Q: What does HSE06 ΔSCF on r2SCAN+rVV10 geometries give for a surface Zn atom (bonded to 4 O, and to O of the adsorbate; 1.2 Å below the adsorbate-free surface's top heavy atom) beside reacted H2O2 (split into HO2 (on Zn) and H (on O)) on hydroxylated (0001) slab of wurtzite ZnO (bridging OH: 5.6 nm⁻²) (at a coverage of 0.92/nm²) (remark: the slab has an unscreened polarization field; the slab's own field lowers the top's lines by roughly 0.2 eV against the substrate's; other products may be lower)?
A: The Zn 2p3/2 CLS relative to the substrate component is 0.11 eV.